{"compound": "Co2NiPtSi4", "space_group": "#25", "system": "(1+1) SL", "method": "WC", "remark": "doubtful", "density of states within about 0.4 eV of the Fermi level [states/eV per atom]": 0.450}
{"compound": "PtCoSi2", "space_group": "#26", "method": "PBE", "volume [Å³ per atom]": 13.5}